- Ti solute at the Σ3 (111)[1-10] STGB in fcc Rh, solute replacing Rh at 2.2 Å from the GB plane, coverage of 1 atom per 0.75 nm²: DFT-r2SCAN (remark: this method missed its lab check) segregation energy from a substitutional site in bulk Rh (negative if bound) -0.10 eV
- amorphous InGaZnO4 with a low mass density of 4.75 g cm⁻³, O atom (bonded to 2 Ga and 1 Zn; 2.83 Å from the defect) at an O vacancy holding one H (charge +1; as H on metal; the missing O was bonded to 2 In and 1 Ga; nearest metals Ga at 1.7 Å, In at 2.0 Å, In at 2.4 Å, Ga at 3.3 Å and Zn at 3.8 Å): DFT-r2SCAN (remark: not checked against measurements; a learned potential made the glass; without the cell's charged background, about 0.2 eV higher per unit of positive charge; with the core hole its sign may differ) initial-state O 1s binding-energy shift (relative to its element's mean in the defect-free film) 0.03 eV, initial-state O 1s binding-energy shift (relative to the same atom without the defect) 0.17 eV
- lone Ru atom on free-standing graphene with a single C vacancy, strained by +2% biaxially: HSE06+rVV10 on r²SCAN+rVV10 geometries (remark: not checked against measurements; leaving the opening costs more) barrier to pass through the sheet from where it lands 3.09 eV
- Si dangling bond back-bonded to three Si atoms near the HfO2/Si(001) interface, 0.6 Å into the Si from interface 1, the upper (001) face of Si against HfO2, total charge +1, reaction: among the atoms of Si-H + H on an anion, a step that breaks Si-H and O-H and forms Si-H and O-H: DFT-HSE06 (remark: one path at one site in one model; a more direct path may be much lower; this method missed its lab check) energy of the transition state relative to the neutral dangling bond alone, H2 in the gas and a hole at the valence edge of Si 0.05 eV
- OH⁻ + HfCl(OH)2 fragmentation channel in DEA to gaseous HfCl(OH)3: B2GP-PLYP-D3(BJ)//ωB97X-D3(BJ) (remark: not checked against measurements) thermochemical threshold energy at 0 K 3.98 eV
- the gas-phase reaction Ir(C5Me5)(cod) → Ir(cod) + C5Me5, cod: 1,5-cyclooctadiene: PBE0-D3(BJ) (remark: not checked against measurements) bond dissociation enthalpy at 298 K 464.5 kJ/mol, reaction entropy at 298 K and 1 bar 235 J/(mol K)
- tetragonal (P42/nmc) ZrO2 with Sr on 3.12% of the cation sites and compensating vacancies on 1.56% of the O sites, clamped to the polar phase's (001) plane at -3% biaxial strain, in its own lowest orientation, one quasi-random Zr31SrO63 cell: HSE06 on r²SCAN+rVV10 geometries (remark: not checked against measurements) highest filled level relative to the polar Pca21 film's (aligned at the anions) 0.00 eV, lowest empty level relative to the polar Pca21 film's (aligned at the anions) 0.23 eV
- perovskite BaTiO3 with 1 V_Ba + 1 V_O per 8 f.u., lowest-energy configuration found, relaxed at zero stress, space group Cm, pseudocubic axes a ≤ b ≤ c, single domain, clamped, 0 K: r²SCAN+rVV10 with PBEsol's Born charges and ε∞ (remark: this method missed its lab check; seems to include a switch that may be irreversible; the cell is polar, so this may be a frozen ferroelectric's response) permittivity between fields of ±1 MV/cm (along b) 212, polarization induced by 1 MV/cm (along b, in the stiffer sense) 12.83 μC/cm², energy density stored at 1 MV/cm (along b, in the stiffer sense) 4.28 J/cm³, polarization induced by 1 MV/cm (along b, in the softer sense) 24.58 μC/cm², energy density stored at 1 MV/cm (along b, in the softer sense) 15.04 J/cm³
- baddeleyite-type HfO2, hydrogen–strontium defect pair (H_i–Sr_Hf), overall spin moment 0 μB when the defect charge is +1, 1 μB when it is 0: DD-r²SCAN + one-dimensional multiphonon theory with HSE06 coupling (remark: one charge is never the lowest (negative U); the host also self-traps holes; from an extrapolated curve; other routes probably dominate; such values missed their lab check badly, and real capture can be far faster) direct multiphonon capture cross-section at 300 K (hole capture at charge 0) 1.4e-22 cm²
- fluorinated monoclinic ZrO2(-111) surface at a F coverage of 18.0 nm⁻², reaction ZrH2* + F* + H2(g) → ZrH3* + HF(g) at a top Zr atom (originally bonded to already come out onto the surface, 6.4 Å from its site, and has 6 F), rebuilt surface, 1.33 nm² simulation cell: HSE06-D3(BJ)//r²SCAN+rVV10 (remark: not checked against measurements; includes a rearrangement of the surface; the surface has many rebuilt forms, and lower ones may exist; the surface is metastable, as it has a lower form) reaction energy of the ligand's uptake 1.39 eV
- cleavage of the TaH–H bond in gas-phase TaH2: ωB97M-V//ωB97X-D3(BJ) (remark: not checked against measurements; a ground state's spin is unsure) bond dissociation energy at 0 K 2.72 eV
- pristine α-Al2O3(0001), Zr atom (in C6H18N3Zr; bonded to 3 N, and to 3 O of the surface) of reacted ZrCp(NMe2)3 (split into C6H18N3Zr (on Al and O) and C5H5 (on Al)), areal coverage of 0.73 per square nanometer: PBEsol ΔSCF on r²SCAN+rVV10 geometries (remark: not checked against measurements; other products may be lower; less sure, as electrons probably drifted into a level that the hole pulls down; less sure for a transition metal in a compound) core-level Zr 3d5/2 binding-energy shift (relative to Zr bonded to 3 N and 5 C in gaseous ZrCp(NMe2)3) 1.33 eV
- RuSi (Pm-3m), H trapped at a vacancy of Si, H next to 2 Ru and 2 Si: DFT-r2SCAN vibrational energy ħω of H in the fixed host (lowest of three modes) 51 meV, vibrational energy ħω of H in the fixed host (middle of three modes) 144 meV, vibrational energy ħω of H in the fixed host (highest of three modes) 152 meV
- the gas-phase dissociative electron attachment e⁻ + POCl2 → POCl⁻ + Cl: PBE0-D3(BJ)//ωB97X-D3(BJ) (remark: not checked against measurements) thermochemical threshold energy at 0 K 0.42 eV
- gaseous LuMe, name: methyllutetium: ωB97M-V//ωB97X-D3(BJ) (remark: not checked against measurements) vertical ionization energy 6.60 eV, adiabatic ionization energy 6.61 eV
- F2 on a Si(100)-(2×1) slab whose dimers each hold one OH and one H, with all OH on the same side of the row, coverage 0.85 per nm², reacted: split into 2 × F (on Si), 1 F-F bond opened: r²SCAN+rVV10 shortest bond from adsorbate F to surface Si 1.60 Å